First-principles data

Task: estimate the r2SCAN+rVV10 result for the reaction P=O + NH3 → P(NH2)-OH of one molecule with one P=O bond in glassy phosphosilicate network of composition Si$_{32}$P$_{4}$O$_{74}$ with 0.125 P atoms per Si (at one 1.45 Å bond picked for a low transition state, with the attacked P bonded to 4 O, and the double bond's O to 1 P, before the molecule comes) (remark: the glass is a bond-switching model).
Answer: Bader effective charge of the P being attacked 3.76 e and AIM charge on the O of the double bond -1.46 e